We ran vdW-DF-cx on monoclinic Zn2Hg3SeTe4 (C2) (remark: doubtful: it includes the strain energy of another functional's geometry) and found that its enthalpy of mixing ΔH_mix from the I-4 end members Zn5SeTe4 and Hg5SeTe4 is -7.018 meV per atom.